With DFT (PBEsol), we obtain for tetragonal NbZrO4 (#115) (+2.4% (001) biaxial strain, out-of-plane dimension fixed) (remark: doubtful: the average over energy may be far from the value at the Fermi level itself, and can even change the other way) a density of states within about 0.2 eV of the Fermi level of 0.634 states/eV per atom.